Simulation summary

crystal, case, theory, remark, result
Si(100)-(2×1):H (one H per dimer atom), "reaction Si-H* + SiH3(NMe2) → Si-SiH3* + HNMe2 (ligand exchange on a hydrogen-ended surface), 1.18 nm² supercell", transition-state theory on HSE06-D3(BJ)//r2SCAN+rVV10, not checked against measurements, "log10 k for the surface reaction of the adsorbed reactant (k in s⁻¹, 300 °C) 3.5; log10 k for the surface reaction of the adsorbed reactant (k in s⁻¹, 400 °C) 4.7"
α-cristobalite SiO2(101) with 4.9 single silanols per nm², "reaction O-Zr(NEtMe)3* → O-Zr(NEtMe)(NMeCHMe)* + HNEtMe (hydrogen transfer between ligands; following O-H* + Zr(NEtMe)4 → O-Zr(NEtMe)3* + HNEtMe; the grafted Zr is bonded to one O and one OH of the surface), 1.63 nm² cell", transition-state theory on r2SCAN+rVV10, not checked against measurements; the products lie above the transition state, common logarithm of the barrier-crossing rate coefficient in s⁻¹ at 100 °C -3.2; common logarithm of the barrier-crossing rate coefficient in s⁻¹ at 200 °C 0.3; common logarithm of the barrier-crossing rate coefficient in s⁻¹ at 300 °C 2.5; common logarithm of the barrier-crossing rate coefficient in s⁻¹ at 400 °C 4.1